Calculated properties

With r²SCAN, we obtain for a nearest-neighbor La_Zr–Ga_Zr pair in m-ZrO2 (defect charge of -2) a Bader charge of O (one atom 1.0 Å from the defect's centre) of -1.31 e, a Bader charge of O (one atom 2.1 Å from the defect's centre) of -1.31 e, a Bader charge of O (one atom 2.3 Å from the defect's centre) of -1.30 e, a Bader charge of O (one atom 2.7 Å from the defect's centre) of -1.35 e, a Bader charge of Zr (one atom 2.9 Å from the defect's centre) of 2.64 e and a Bader charge of Zr (one atom 3.0 Å from the defect's centre) of 2.65 e.
With r²SCAN, we obtain for a nearest-neighbor Ti_Hf–Sn_Hf pair in baddeleyite-type HfO2 (charge 0, atom: O with 1 Sn at 2.02 Å, 1 Hf at 2.04 Å and 1 Ti at 2.05 Å, 2.0 Å from the defect) a Bader charge of O (ground state) of -1.24 e and a change in the Bader charge of O (from the perfect crystal) of 0.05 e.